With r²SCAN+rVV10 and r²SCAN, we obtain for Hg₃MgS₄ (P4̄3m) a vibrational frequency with the highest IR intensity of 218 1/cm, an absolute infrared intensity of the most intense band of 1476 km/mol, a sum of infrared (IR) band intensities of 3033 km/mol and a highest polar LO phonon frequency of 357 1/cm. Calculations on electrons in AlNbO4 (P2/c) with r²SCAN+SOC yield a Seebeck coefficient at 600 K and a carrier concentration of 1e+18 cm⁻³ of -751 μV K⁻¹, a Seebeck coefficient at 600 K and a carrier concentration of 1e+19 cm⁻³ of -553 μV K⁻¹, a Seebeck coefficient at 600 K and a carrier concentration of 1e+20 cm⁻³ of -358 μV K⁻¹ and a Seebeck coefficient at 600 K and a carrier concentration of 1e+21 cm⁻³ of -183 μV K⁻¹. Calculations on electrons as charge carriers in wurtzite-stannite Cu₂GeS₄Zn with r²SCAN+SOC (remark: The undoped crystal's own electrons and holes change the coefficient by 10 μV/K or more up to 10¹⁸ per cm³ at 900 K, and the second set's often at heavier doping and lower temperature too. Those values hang on the gap, and on giving electrons and holes the same relaxation time. r2SCAN usually makes a gap too narrow. HSE06 gives these bands a gap of 1.77 eV) yield a Seebeck coefficient at 600 K and a carrier concentration of 1e+18 cm⁻³ of -401 μV K⁻¹, a Seebeck coefficient at 600 K and a carrier concentration of 1e+19 cm⁻³ of -219 μV K⁻¹, a Seebeck coefficient at 600 K and a carrier concentration of 1e+20 cm⁻³ of -124 μV K⁻¹ and a Seebeck coefficient at 600 K and a carrier concentration of 1e+21 cm⁻³ of -81 μV K⁻¹. With r²SCAN+SOC, we obtain for BiCuYb (P6₃mc) (remark: The undoped crystal's own electrons and holes change the coefficient by 10 μV/K or more up to 10²¹ per cm³ at 300 K, up to 10²¹ at 600 K and up to 10²¹ at 900 K, and the second set's often at heavier doping and lower temperature too. Those values, of which some even have their sign reversed, hang on the overlap, and on giving electrons and holes the same relaxation time. r2SCAN can close a real gap. HSE06 gives these bands no gap) a n_i at 300 K of 7.7e+20 cm^-3, a n_i at 600 K of 1.4e+21 cm^-3 and a n_i at 900 K of 2.1e+21 cm^-3. With r²SCAN+SOC, we obtain for electrons in Th3N4 (R-3m) a Seebeck coefficient at 600 K and a carrier concentration of 1e+18 cm⁻³ of -719 μV K⁻¹, a Seebeck coefficient at 600 K and a carrier concentration of 1e+19 cm⁻³ of -520 μV K⁻¹, a Seebeck coefficient at 600 K and a carrier concentration of 1e+20 cm⁻³ of -323 μV K⁻¹ and a Seebeck coefficient at 600 K and a carrier concentration of 1e+21 cm⁻³ of -138 μV K⁻¹. With r²SCAN+rVV10, we obtain for As₂Cd (P4₁2₁2) (at T = 300 K) a size of cubic forces relative to harmonic forces in per cent for classical thermal motion of 19, a percentage of the inverse lifetime of heat-carrying phonons due to four-phonon collisions of 11 and a percentage contribution of tunneling to thermal conductivity of 3. With r2SCAN, we obtain for BGaMg₂O₅ (Pbam) (at T = 300 K) a median phonon mean free path for heat conduction of 35 nm, a thermal-conductivity-weighted median phonon group velocity of 4.3 km/s and a median lifetime of the phonons responsible for heat conduction of 8.0 ps. With r²SCAN+U, we obtain for CrMnO₆Sc₂ (P2₁/c) an average on-site force constant of Mn of 338 N/m, an average on-site force constant of Sc of 234 N/m, an average on-site force constant of Cr of 369 N/m and an average on-site force constant of O of 211 N/m. Calculations on Cr₂MnSe₆ (C2/m) (at T = 600 K) with r²SCAN+rVV10 yield a median speed of the phonons responsible for heat conduction along the hardest heat-flow direction of 0.97 km/s and a median lifetime of the phonons responsible for heat conduction along the hardest heat-flow direction of 13 ps. Experimentally, AlO3Sc (perovskite, Pnma) has a density of 4.28 g/cm³. Calculations on AlO₃Sc (P2₁/m) with r2SCAN yield an E_hull of 31 meV atom⁻¹, an E_coh of 6.78 eV atom⁻¹ and a calculated density of 3.36 g/cm³. With r2SCAN, we obtain for HfNi2Si2 (I4/mmm) a centroid of the Hf-projected phonon DOS of 104 1/cm, a centroid of the Ni-projected phonon DOS of 208 1/cm and a centroid of the Si-projected phonon DOS of 363 1/cm. Calculations on KNaMg2Si4O10F2 (C2/m) (at 300 K) with r2SCAN yield a size of cubic forces relative to harmonic forces in per cent for classical thermal motion of 14, a percentage of the inverse lifetime of heat-carrying phonons due to four-phonon collisions of 16 and a percentage contribution of tunneling to thermal conductivity of 10. Calculations on Al3O4F (Cc) (at 300 K) with r2SCAN yield a phonon frequency at 50% of cumulative κ_lat (grain size 100 nm) of 152 1/cm and a phonon frequency at 90% of cumulative κ_lat (grain size 100 nm) of 368 1/cm. Calculations on B2 HfRu with r2SCAN yield a 1D u_rms(Hf) at 298 K of 0.057 Å and a 1D u_rms(Ru) at 298 K of 0.055 Å. Calculations on Au₂Na (Fd3̄m) with PBEsol+SOC yield a maximum phonon energy of 26 meV. With r²SCAN+U+SOC, we obtain for Ba2Ni3O8 (C2/m) (remark: The undoped crystal's own electrons and holes change the coefficient by 10 μV/K or more up to 10¹⁸ per cm³ at 600 K and up to 10¹⁹ at 900 K, and the second set's often at heavier doping and lower temperature too. Those values hang on the gap, and on giving electrons and holes the same relaxation time. HSE06 gives these bands a gap of 2.23 eV) an undoped thermopower at 600 K with ∇T along the direction of best electrical conduction of -310 μV K⁻¹, an undoped thermopower at 900 K with ∇T along the direction of best electrical conduction of -291 μV K⁻¹, an undoped Seebeck coefficient along the second-best conducting direction at 600 K of 596 μV K⁻¹, an undoped Seebeck coefficient along the second-best conducting direction at 900 K of 383 μV K⁻¹, an intrinsic thermopower along the third most conductive direction at 600 K of -511 μV K⁻¹ and an intrinsic thermopower along the third most conductive direction at 900 K of -201 μV K⁻¹.